Calculated properties

thermal ALD, film: TiN, starting surface: TiN(100), mixed N/Ti termination, pulse sequence: Ti(C₆H₆)₂, NH₃, doses: 10 Pa for 2 s then 100 Pa for 10 s, with 5 s purges | a mean-field microkinetic model on r²SCAN+rVV10//rev-vdW-DF2 (worse than guessing on published processes) (remark: this model missed its lab check; the model lacks some of a nitride's states, so a lack of growth may be false; growth from the precursor alone may be false; the model has no sink for the precursor's carbon, so any that stays limits growth; no growth of TiN; that may be false, as this functional puts deposition too far uphill; the lack of growth may be false, as a ligand can't leave in the model) | net N growth per cycle (100 °C) 0.00 atoms/nm² | net Ti growth per cycle (100 °C) 0.00 atoms/nm² | net N growth per cycle (200 °C) 0.00 atoms/nm² | net Ti growth per cycle (200 °C) 0.00 atoms/nm²